| Crystal | Symmetry | Case | Functional | Remark | Result |
|---|---|---|---|---|---|
| CF2 on amorphous HfO2 with fluorine at 6.7 per nm² | - | molecularly adsorbed at 0.84 per nm² | r²SCAN+rVV10 | one small patch, and a learned potential made the glass; the surface is metastable, as it has a lower form; at best metastable, as a reacted form is lower in r2SCAN+rVV10; a bond of the surface opens | surface deformation energy 1.37 eV; E(adsorbate in adsorbed geometry) − E(relaxed free adsorbate) 0.22 eV; E_int between the deformed adsorbate and surface -3.05 eV; non-local van der Waals contribution to the adsorption energy -0.20 eV; ZPE change on adsorption 0.10 eV; highest-frequency harmonic mode of the adsorbate 1128 1/cm |
| Si nitride Si-N bond cleavage by OH⁻ (Si(NH2)2F-NH2 cluster, aqueous phase) | - | associative pathway, 3 additional explicit waters, etchant concentration 1 mol/L | ωB97M-V/SMD//B3LYP-D4 | this method missed its lab check; in ωB97M-V/SMD it lies below a neighboring minimum, so is no barrier from that side | Gibbs free energy of TS3 (H transfer) relative to the separated reactants at 25 °C -5.5 kJ/mol; free energy of the Si–N bond-breaking transition state TS4 relative to the isolated reactants at 25 °C -7.4 kJ/mol |
| Cl on Se's site in free-standing monolayer WSSe (Janus 2H) | - | - | rev-vdW-DF2 | a further charge may be stable | equilibrium charge state at midgap 1 e |
| molybdenum (100) surface, bare before adsorption, with 1.3 × 10¹⁴ S atoms/cm² adsorbed | - | removal of one surface atom as Mo(g), 0.79 nm² supercell | rev-vdW-DF2//r²SCAN+rVV10 | not checked against measurements; a rebuilt layer, which a real surface needn't reach; an upper bound; r2SCAN+rVV10's magnetism here may be an artefact | E_removal (easiest site found, any ligands from the surface) 7.10 eV |
| amorphous mixed oxide of indium, gallium and zinc in the atomic proportions 1:1:2 | - | In atom (bonded to 5 O; 3.76 Å from the defect) at an O vacancy holding one H (charge +1; as H on metal; the missing O was bonded to 1 In and 2 Zn; nearest metals Zn at 1.8 Å, In at 2.0 Å, Zn at 2.8 Å, Zn at 2.9 Å and Zn at 3.0 Å) | HSE06 on r²SCAN geometries | such values missed their lab check, which had only other elements; a learned potential made the glass | C_Q (e²qQ/h) of ¹¹⁵In 303 MHz |
| diamond (carbon) | - | F_C defect, S = 1/2 center, net charge +2, symmetry ~C3v | r²SCAN on HSE06 geometries | - | summed spin population Σρ(C) 0.93 electrons; summed spin population Σρ(F) 0.07 electrons |
| surface-fluorinated α-Al2O3(0001), 10.2 F nm⁻² | - | top Al atom (originally bonded to 3 F and 3 O) carrying 2 PMe3, 1.37 nm² supercell with the surface rebuilt | r²SCAN+rVV10 | a state may be metastable; the starting site has a lower form; the surface has many rebuilt forms, and lower ones may exist | Bader atomic charge of Al 2.49 e; total ligand charge by Bader partitioning 0.27 e; outward movement of the Al atom 0.85 Å; shortest Al–surface bond length 1.72 Å; remaining back-bond count of the Al atom to the surface 3 |
| a-InGaZnO4 model prepared by cooling at 3 K/ps | - | Zn atom (bonded to 4 O; 3.72 Å from the defect) at an O vacancy (charge 0; the missing O was bonded to 2 Ga and 2 Zn; nearest metals Ga at 1.5 Å, Zn at 1.8 Å, Zn at 1.9 Å, Ga at 2.4 Å and Zn at 3.5 Å) | HSE06 on r²SCAN geometries | such values missed their lab check; a learned potential made the glass | C_Q (e²qQ/h) of ⁶⁷Zn 15.0 MHz |
| 180° wall between polar domains on the (10-10) plane of wurtzite Ga0.935Sc0.065N | - | IDB* zigzag inversion boundary, a single random decoration of 216 lattice sites | r²SCAN on r²SCAN+rVV10 geometries | not checked against measurements | domain wall formation energy per unit area 291 mJ/m²; mean ΔE_DW,mig (flat wall, single step) 524 mJ/m² |
| a-SiO2 (4.1 OH/nm²) | - | band of the bend of OH bonded to Si (mixed with the Si-O stretch of OH bonded to Si; the 3rd highest in wavenumber of 4 such; 2 modes per cell), 1.5 nm² surface cell | r²SCAN+rVV10 | such values missed their lab check in r2SCAN+rVV10; one small patch, and a learned potential made the glass | mean harmonic wavenumber weighted by IR intensity 991 1/cm |
| H transfer from adsorbed CH3NH2 to the Si/Ti-terminated C54-TiSi2(131) surface (unit cell with a < b < c) to give CH2NH2* and H* | - | - | RPBE//rev-vdW-DF2 | - | barrier height from the adsorbed reactant to the transition state 1.19 eV; saddle-point energy with respect to the gaseous reactant 0.14 eV |
| clean (111) surface of copper | - | RuO4 adsorbed on a full inhibitor layer of methanesulfonic acid (bound by MeSO3H → CH3SO3* + ½ H2; 5.4 per nm²), less one molecule per cell,, surface cell area 1.48 nm² | optB88-vdW//r²SCAN+rVV10 | not checked against measurements; the inhibitors move aside, over an unknown barrier; the reference layer relaxed to a lower form | E_ads of the molecule (negative = bound) -1.44 eV |
| β-Si3N4(0001) with 6.0 NH2 and 6.0 NH per nm² | - | reaction N-ZrCl3* + NH3 → N-ZrCl2(NH2)* + HCl (co-reactant's ligand exchange; following N-H* + ZrCl4 → N-ZrCl3* + HCl; the grafted Zr is bonded to one N and three NH2 of the surface), 1.50 nm² cell | transition-state theory on r²SCAN+rVV10 | this method missed its lab check on barriers; the products lie above the transition state; the saddle may be that of another motion | log10(rate/s⁻¹) per free site from the gas at 1 Torr, 100 °C -8.0; log10(rate/s⁻¹) per free site from the gas at 1 Torr, 200 °C -5.6; log10(rate/s⁻¹) per free site from the gas at 1 Torr, 300 °C -3.9; log10(rate/s⁻¹) per free site from the gas at 1 Torr, 400 °C -2.7; log10 of the rate coefficient in s⁻¹ for crossing the barrier out of the adsorbed state at 100 °C -4.5; log10 of the rate coefficient in s⁻¹ for crossing the barrier out of the adsorbed state at 200 °C -0.9 |
| amorphous mixed oxide of indium, gallium and zinc in the atomic proportions 2:1:3 | - | O atom (bonded to 3 In and 1 Ga; 3.51 Å from the defect) at an O vacancy (charge +2; the missing O was bonded to 1 In and 2 Zn; nearest metals Zn at 2.2 Å, Zn at 2.3 Å, In at 2.4 Å, Zn at 3.1 Å and In at 3.1 Å) | LAK on r²SCAN geometries | such values missed their lab check; a learned potential made the glass | ¹⁷O quadrupolar coupling constant C_Q -2.56 MHz |
| isolated neutral S–In atom pair | - | lowest-lying state found, classical elastic scattering, repulsive part of the interaction, vs. relative kinetic energy | scalar-relativistic ωB97M-V | not checked against measurements | σ_MT(E = 100 eV) 4.00 Å²; σ_MT(E = 300 eV) 2.43 Å²; σ_MT(E = 1000 eV) 1.29 Å² |
| Si0.5Ge0.5(100)-(2×1), with one H on each dimer atom | - | C atom (in C4F6; bonded to 2 C and F; one of 2 alike) of reacted hexafluorobutadiene (inserted into a surface Ge-Si bond), coverage 0.82 per nm² | HSE06 ΔSCF on r²SCAN+rVV10 geometries | its lab check passed, but had no case like this; one random arrangement of the alloy; other products may be lower; less sure, as electrons probably drifted into a level that the hole pulls down | C 1s binding energy (referenced to the vacuum level of the adsorbate-free surface, calibrated to one measured line) 291.97 eV |
| a free-standing (001) film of 12 cation layers cut from monoclinic (P21/c) Hf0.5Zr0.5O2 | - | Hf and Zr in alternate planes, bare | r²SCAN+rVV10 | this method missed its lab check | cation layer 1–2 spacing change vs. bulk (layer 1 on the higher-E_vac side) 1.6 %; cation layer 2–3 spacing change vs. bulk (layer 1 on the higher-E_vac side) 1.1 %; cation layer 3–4 spacing change vs. bulk (layer 1 on the higher-E_vac side) 0.6 %; cation layer 4–5 spacing change vs. bulk (layer 1 on the higher-E_vac side) 0.4 %; cation layer 5–6 spacing change vs. bulk (layer 1 on the higher-E_vac side) 0.3 %; cation layer 6–7 spacing change vs. bulk (layer 1 on the higher-E_vac side) 0.3 % |
| formation of the H⁺ fragment ion from gaseous CH2ClBr⁺ by neutral loss of CHClBr | - | - | ωB97M-V//ωB97X-D3(BJ) | not checked against measurements | energy change on dissociation at 0 K 7.10 eV |
| Ge(100)-(2×1), with one SH and one H on each dimer, and every SH on the same side of the row | - | reaction S-H* + MoO2Cl2 → S-MoO2Cl* + HCl (first ligand exchange), 1.28 nm² cell | rev-vdW-DF2//r²SCAN+rVV10 | not checked against measurements | adsorption energy before reaction (negative if bound) -0.53 eV; E_rxn (separated products vs. separated reactants) -0.05 eV; reaction energy for the lowest-energy site found, between separated reactants and separated products -0.09 eV; ΔE_rxn from the separated reactants to the adsorbed products, prior to desorption -0.08 eV; E_des of the gaseous product 0.03 eV |
| clean (0001) surface of ruthenium | - | reaction Ru(PhEt)(Et-chd) → Ru(PhEt)* + Et-chd* (Ru(PhEt)(Et-chd) = (1-ethyl-1,4-cyclohexadiene)(ethylbenzene)ruthenium) at a full inhibitor layer of trimethoxy(propyl)silane (bound by Si(nPr)(OMe)3 → SiC6H15O3* + ½ H2; 1.9 per nm²), surface cell area 1.57 nm² | r²SCAN+rVV10 | not checked against measurements; a higher saddle may lie on the way; from a constrained structure, not a true saddle; the inhibitors move aside, over an unknown barrier | TS energy relative to separated reactants 1.90 eV; activation barrier from the adsorbed state 2.76 eV; shift of the transition-state energy by the inhibitor, inhibited less uninhibited surface, each at its best site 4.01 eV |
| perovskite SrTiO3 with 1 Mg for Ti and 1 O vacancy in 4 formula units | - | lowest arrangement found, stress-free, space group Pm, pseudocubic axes a ≤ b ≤ c | PBEsol on r²SCAN+rVV10 geometries | this method missed its lab check | ion-clamped dielectric constant in the a direction 5.12; relative permittivity at optical frequencies for E ∥ b 5.08; ε_∞ along c 5.03 |
| Si(111) slab with H atoms on the remaining surface sites | - | band of the symmetric Si-Cl stretch of Cl bonded to Si (mixed with the Si-Si stretch of SiH bonded to two Cl and Si; one mode per cell) at the reacting site after the step SiH2Cl2(g) → SiHCl2* + H* (at two neighbouring top atoms (bare Si and bare Si)), 1.2 nm² surface cell | r²SCAN+rVV10 | the product may have lower forms | harmonic wavenumber 538 1/cm; ν̃_harm with H replaced by ²H 515 1/cm |
| short-circuited Ru(0001)/Hf0.5Zr0.5O2(111)/Ru(0001) capacitor with a polar Pca2_1 film | - | 6 cation planes thick, ordered alloy, hcp Ru strained to fit the film, abrupt single-domain model, polarization counted from cubic fluorite, polarized from bottom to top, with one O vacancy just above cation plane 5 from the bottom (by its place in the cubic fluorite), on a site that is fourfold in the bulk, one per 45 Å², neutral cell | RPBE on r²SCAN+rVV10 geometries | not checked against measurements | uncorrected energy cost of creating a vacancy, taking O2 at 0 K as the reference state 5.09 eV |
| polar orthorhombic (Pca21) HfO2 with Ce on 9.38% of the cation sites | - | unstressed, a single quasi-random Hf29Ce3O64 supercell, uniform P reversal in which polar and spacer layers trade places | r2SCAN | not checked against measurements | total energy change on polarization reversal with the dopant configuration frozen -0.1 meV per formula unit; ferroelectric polarization P_s along c, half of the total reversal 2P_s 48.0 μC cm⁻² |
| gas-phase ion-pair formation e⁻ + Hf(NMe2)4 → Hf(NMe2)3⁺ + NMe2⁻ + e⁻ | - | - | ωB97M-V//ωB97X-D3(BJ) | not checked against measurements | thermodynamic threshold energy at 0 K 8.92 eV |
| hafnium monosilicide | No. 62 | (1 0 0) surface plane, outer planes as cut: Hf/Hf/Si/Si at depths of 0.0/1.0/1.9/2.5 Å, axes: 6.9 × 3.8 × 5.2 Å | optB88-vdW//rev-vdW-DF2 | not checked against measurements | workfunction 3.90 eV |
| cubic Y2O3 | Ia-3 | interstitial Zn | HSE06 | a lower state may be missing; the guest may have taken a host atom's site; a charge may not be stable; the host's gap may be too narrow; this method missed its lab check | (-1/-2) double acceptor level above the valence band 4.99 eV; (-1/-2) double acceptor level below the conduction band 0.66 eV |
| single F-for-O substitution in an amorphous oxide with cation composition In:Ga:Zn = 10:1:1 | - | O site, host d(O–In) = 2.09, 2.15, 2.26, 2.42 Å, E_F = E_CBM, μ = ½E(F2) and ½E(O2) | r2SCAN | a learned potential made the glass; not checked against measurements; one site in one model; in a larger cell the conduction band may take its electrons | charged-state formation energy (q = -1) 1.22 eV |
| amorphous mixed oxide of indium, gallium and zinc in the atomic proportions 1:4:1 | - | O atom (bonded to 2 Ga and 1 Zn; 3.27 Å from the defect) at interstitial H (charge -1; as a hydroxyl; nearest metals Ga at 2.4 Å, In at 2.4 Å, Ga at 2.6 Å, Ga at 2.7 Å and Ga at 3.3 Å) | r2SCAN | such values missed their lab check; a learned potential made the glass; metals trap two of the electrons, and in HSE06 such forms are almost never as stable as charge +1; includes a lasting rearrangement of the glass | ¹⁷O quadrupolar coupling constant C_Q 6.25 MHz; asymmetry parameter η of the electric field gradient tensor 0.22 |
| pristine rhodium (111) substrate | - | surface Rh atom (bonded to 9 Rh, and to Al of the adsorbate; level with the adsorbate-free surface's top heavy atom) beside intact adsorbed AlCl3, adsorption density 1.01 nm⁻² | r²SCAN on r²SCAN+rVV10 geometries | at best metastable, as a reacted form is lower | ground-state Bader charge of Rh -0.53 e; Bader charge of Rh with the core hole (hole charge included) -0.56 e |
| α-stannous oxide | No. 129 | B_i defect | HSE06 | a lower state may be missing; this method missed its lab check | highest stable charge state 1 e; minimum stable charge q_min 0.00 e |
| Ga3Nb5 | No. 140 | structure optimized with r2SCAN | PBEsol + Boltzmann transport with a constant mean free path | not checked against measurements | transverse ordinary magnetoresistance Δρ/ρ_0 (three-axis mean, B × mean free path = 100 T·nm) 4.0 %; transverse ordinary magnetoresistance Δρ/ρ_0 (three-axis mean, B × mean free path = 1000 T·nm) 78 %; orbital magnetoresistance with field parallel to current (average of three axes, B times mean free path = 100 T nm) 2.0 %; orbital magnetoresistance with field parallel to current (average of three axes, B times mean free path = 1000 T nm) 24 % |